Calculated properties

Q: What does optPBE-vdW give for orthorhombic Ga5PBi3Sb [Imm2]?
A: The E_f is -0.05 eV/atom.

Q: What does PET-OMat-S (machine-learned potential) give for monoclinic Hf3Zr5Al4 [Cm]?
A: The E_f is -0.21 eV/atom.